First-principles data

## Ru(CH3C(O)CHC(CH2)O)(acac)(CO)2 adsorbed on Ru(10-15), acac: acetylacetonate
rev-vdW-DF2 results
nearest-neighbour distance from adsorbate Ru to surface Ru: 2.65 Å
minimum adsorbate–surface C–Ru distance: 2.03 Å
minimum adsorbate–surface O–Ru distance: 1.97 Å
minimum adsorbate–surface H–Ru distance: 1.99 Å
longest intra-adsorbate C-C bond length: 1.52 Å
maximum C–O bond distance in the adsorbate: 1.42 Å